DFT-r2SCAN predicts that V_Ga decorated with H near the a-HfO<sub>2</sub>/a-InGa<sub>3</sub>Zn<sub>2</sub>O<sub>8</sub> interface (3.0 Å into the amorphous InGa3Zn2O8 from interface 1) (remark: one site in one model; includes a wider rearrangement of the stack; not checked against measurements) has an E<sub>b</sub> (positive if bound) vs. interstitial H 4.9 Å into amorphous InGa<sub>3</sub>Zn<sub>2</sub>O<sub>8</sub>, E<sub>F</sub> at the conduction band minimum of amorphous InGa<sub>3</sub>Zn<sub>2</sub>O<sub>8</sub> of 0.71 eV.